Within PBE, Pt8Ge3Si5 [Pm] is found to have a density of states within about 0.4 eV of the Fermi level of 0.286 states/eV per atom.

Within PBE, Hf$_{2}$Zr$_{3}$NbN$_{6}$ [P3m1] is found to have a density of states within about 0.4 eV of the Fermi level of 0.285 states/eV per atom.

Within LDA, Fe$_{2}$PtMn$_{9}$ [P4/mmm] (using the Fe$_{2}$PtNi$_{9}$ cell parameters) (remark: doubtful) is found to have a density of states within about 0.4 eV of the Fermi level of 1.480 states/eV per atom.

Within revPBE, Au3NiCu4Sn4 [Amm2] is found to have a density of states within about 0.4 eV of the Fermi level of 0.330 states/eV per atom.

ordered Hf$_{0.2}$Ti$_{0.8}$Se$_{2}$ [P$\bar{3}$m1] (6 GPa) was studied in r²SCAN+rVV10, where its density of states within about 0.4 eV of the Fermi level equals 0.243 states/eV per atom.

ReMn$_{2}$Cu$_{3}$Al$_{6}$ [C2/m] (+1.5% uniaxial strain parallel to [001]) was studied in PBE, where its density of states within about 0.4 eV of the Fermi level equals 0.470 states/eV per atom, its spin polarisation near the Fermi level equals -19.83 %, its largest spin moment on one atom equals 2.484 μB, its energy relative to the unstrained cell equals 0.781 meV/atom and its uniaxial stress, positive in tension equals 1.291 GPa.

AlTaSe4 [P-6m2] (at 0.5 GPa) was studied in PBE+D3(BJ) (remark: doubtful), where its density of states within about 0.4 eV of the Fermi level equals 0.679 states/eV per atom.

Within PBE+D3(BJ), CuSe [Cmcm] (+0.75% uniaxial strain parallel to [001]) is found to have a density of states within about 0.4 eV of the Fermi level of 0.350 states/eV per atom.

Within PBE, Si$_{2}$CGe [P3m1] is found to have a density of states within about 0.4 eV of the Fermi level of 0.190 states/eV per atom.

TiSSe [P$\bar{6}$m2] (ordered P$\bar{6}$m2 structure with 0% unlike-atom pairs) was studied in PBEsol, where its density of states within about 0.4 eV of the Fermi level equals 0.420 states/eV per atom.

TeMo3O12 [Pm] was studied in r2SCAN (remark: doubtful), where its density of states within about 0.4 eV of the Fermi level equals 0.071 states/eV per atom.

Al$_{3}$Ga$_{3}$N$_{4}$As$_{2}$ [Amm2] (using the Al$_{3}$Ga$_{3}$N$_{4}$P$_{2}$ cell parameters) was studied in optB88-vdW, where its density of states within about 0.4 eV of the Fermi level equals 0.136 states/eV per atom.